CuSn<sub>3</sub>O<sub>4</sub> (space group I4mm)
functional: PBEsol+DMFT
largest local d moment surviving at long times in the paramagnet: 0.844 Bohr magnetons
max. instantaneous d moment: 0.941 Bohr magnetons

bismuth selenobromide (BiSeBr) (space group P3m1), 2D slab, 4-layer stack
functional: r²SCAN+D3(BJ)
remark: doubtful
EA: 4.44 eV

YNbSi (space group P4/nmm), (100) surface, 9.9 Å thick
functional: DFT-LDA
electronic density of states near the Fermi level (within about 0.2 eV): 1.083 states/eV per atom

PtTe (space group R-3m), substitutional P on the Te site, 1 of 26 replaced
functional: HISS
electronic density of states near the Fermi level (within about 0.4 eV): 0.346 states/eV per atom

TmAuSn (space group F-43m)
functional: PBEsol+SOC
magnetization M: 0.45 μ_B/atom

NiCuAl (space group Cmcm)
functional: GGA-PBEsol
volume per atom: 11.6 Å³/atom

Au<sub>4</sub>Ag<sub>3</sub>Sn<sub>2</sub> (space group C2/m), (100) surface, 4.4 Å thick
functional: MACE-MPA-0 (machine-learned potential)
γ<sub>surf</sub>: 0.59 J m-2

ScHf<sub>3</sub>Ir<sub>12</sub> (space group P4/mmm), neutral interstitial He atom, relative to the pure elements, supercell of 32 atoms
functional: r²SCAN
ΔE<sub>f</sub>: 4.32 eV

BaNb<sub>5</sub>O<sub>8</sub> (space group P4/m), neutral Nb vacancy (4-fold site), relative to the pure elements, supercell of 28 atoms
functional: r²SCAN+D3(BJ)-ATM
remark: doubtful: it includes the strain energy of another functional's geometry
ΔE<sub>f</sub>: 4.40 eV

CrPdAgAu (space group Pmmm)
functional: DFT-LDA
remark: doubtful: it includes the strain energy of another functional's geometry
energy of mixing ΔE<sub>mix</sub> (reference states: CrPdAu<sub>2</sub> and CrPdAg<sub>2</sub>, both in space group P4/mmm): -17.42 meV atom⁻¹

Mg<sub>3</sub>NiIn<sub>3</sub>Ge<sub>2</sub> (space group P-62m), (10-10) surface, 6.3 Å thick
functional: r²SCAN+rVV10
electronic density of states near the Fermi level (within about 0.2 eV): 0.447 states/eV per atom

Pd3Ni, (0001) film, about 9 Å thick, with Co for the outermost Pd
functional: r²SCAN
magnetization M: 1.11 μ_B/atom

HfZrPdS<sub>6</sub> (space group P1)
functional: MS1
hole conductivity effective mass (directional harmonic mean): 1.345 mₑ

D022 tantalum trialuminide, substitutional Re on the Al site (site 1 of 2), 1 of 27 replaced
functional: HSE
electronic density of states near the Fermi level (within about 0.4 eV): 0.255 states/eV per atom

Sc<sub>3</sub>Pd<sub>2</sub>In<sub>3</sub> (space group P-62m), substitutional Al on the In site, 1 of 9 replaced
functional: r²SCAN
a: 7.416 Å
unit cell dimension c: 3.375 Å
⟨d<sub>NN</sub>⟩ (dopant site, 12-fold coordination): 3.078 Å
lattice volume change on a per-atom basis: -0.996 %

ScHf<sub>2</sub>Zr<sub>4</sub> (space group R-3m)
functional: PET-OMAD-S (machine-learned potential)
ΔE<sub>f</sub>: 0.00 eV per atom